HSE06 on r2SCAN geometries run on non-crystalline In–Ga–Zn oxide with [In]:[Ga]:[Zn] = 1:3:6, O atom (bonded to 2 Ga and 1 Zn at 1.83 to 1.88 Å), non-defective cell, melt-quench realization 5 (remark: such values missed their lab check; a learned potential made the glass) finished: quadrupole coupling C_Q of ¹⁷O = 5.61 MHz
HSE06 on r2SCAN geometries run on amorphous In-Ga-O with In:Ga = 1:1, O atom (neighbours Ga at 1.82 Å (which has 4 O), Ga at 1.89 Å (4 O), In at 2.18 Å (6 O); 3.84 Å from the defect) at an O vacancy holding one H (charge +1; as H on metal; the missing O was bonded to 1 In and 2 Ga; nearest metals Ga at 1.6 Å, In at 2.2 Å, Ga at 2.8 Å, In at 3.4 Å and Ga at 3.6 Å) (remark: such values missed their lab check; a learned potential made the glass; includes a lasting rearrangement of the glass) finished: quadrupole coupling C_Q of ¹⁷O = 3.90 MHz, field-gradient asymmetry η = 0.57
r2SCAN run on amorphous In-Ga-Zn oxide (In:Ga:Zn = 1:4:1), O atom (neighbours Ga at 1.88 Å (which has 3 O), Zn at 1.92 Å (4 O), In at 2.09 Å (5 O); 2.92 Å from the defect) at an O vacancy (charge 0; the missing O was bonded to 3 Ga and 1 Zn; nearest metals Ga at 1.4 Å, Ga at 1.8 Å, Ga at 2.4 Å, Zn at 2.5 Å and Ga at 3.7 Å) (remark: such values missed their lab check; a learned potential made the glass) finished: quadrupole coupling C_Q of ¹⁷O = 5.26 MHz, field-gradient asymmetry η = 0.49
LAK on r2SCAN geometries run on amorphous In-Ga-O with In:Ga = 1:2, O atom (bonded to 1 In and 2 Ga; 2.81 Å from the defect) at an O vacancy holding one H (charge -1; as H on metal; the missing O was bonded to 3 Ga; nearest metals Ga at 2.0 Å, Ga at 2.0 Å, Ga at 2.6 Å, In at 3.2 Å and Ga at 3.3 Å) (remark: such values missed their lab check; a learned potential made the glass; metals trap two of the electrons, and in HSE06 such forms are almost never as stable as charge +1) finished: quadrupole coupling C_Q of ¹⁷O = 5.24 MHz
HSE06 on r2SCAN geometries run on InGaZnO4 in a low-density amorphous state at 4.75 g/cm³, O atom (bonded to 2 In and 1 Zn; 3.14 Å from the defect) at an O vacancy with one H 4.1 Å away (charge +1; as H on metal; the missing O was bonded to 2 Ga and 1 Zn; the metals nearest to the vacant site are Zn at 2.0 Å, Ga at 2.5 Å, Ga at 3.3 Å, In at 3.6 Å and In at 3.7 Å) (remark: such values missed their lab check; a learned potential made the glass; includes a lasting rearrangement of the glass) finished: quadrupole coupling C_Q of ¹⁷O = 6.31 MHz
HSE06 on r2SCAN geometries run on amorphous In-Ga-Zn oxide (In:Ga:Zn = 1:2:1), O atom (bonded to 2 Ga and 1 Zn; 3.09 Å from the defect) at interstitial H (charge -1; as a hydroxyl; nearest metals Ga at 2.5 Å, Ga at 2.5 Å, Ga at 2.8 Å, In at 2.8 Å and In at 3.0 Å) (remark: such values missed their lab check; a learned potential made the glass; it may ionize in a larger cell; metals trap two of the electrons, and in HSE06 such forms are almost never as stable as charge +1; includes a lasting rearrangement of the glass; the sign means little, as η is near 1) finished: quadrupole coupling C_Q of ¹⁷O = -4.62 MHz
HSE06 on r2SCAN geometries run on amorphous In-Ga-O with In:Ga = 2:1, O atom (bonded to 3 In at 2.08 to 2.14 Å), non-defective cell, melt-quench realization 4 (remark: such values missed their lab check; a learned potential made the glass) finished: quadrupole coupling C_Q of ¹⁷O = 2.39 MHz
HSE06 on r2SCAN geometries run on non-crystalline In–Ga–Zn oxide with [In]:[Ga]:[Zn] = 1:1:4, O atom (bonded to 2 In and 2 Zn; 2.48 Å from the defect) at an O vacancy holding one H (charge +1; as H on metal; the missing O was bonded to 2 In and 2 Zn; nearest metals In at 1.9 Å, Zn at 2.0 Å, Zn at 2.2 Å, In at 3.0 Å and Ga at 3.0 Å) (remark: such values missed their lab check; a learned potential made the glass) finished: quadrupole coupling C_Q of ¹⁷O = -2.88 MHz